Calculated properties

Formula; Symmetry; Case; Theory; Work function [eV]
ZrTiGe2Si2; C2; (100) surface, 6.5 Å film; PBEsol; 4.15
Zr2CN; R-3m; (10-10) surface, 5.6 Å film; PBEsol; 3.77